Q: What does r²SCAN give for MgHgPO$_{4}$ (P$\bar{1}$)?
A: The crystal density is 5.55 g cm⁻³, the energy relative to competing phases is 22 meV per atom and the crystal binding energy relative to isolated atoms is 4.66 eV atom⁻¹.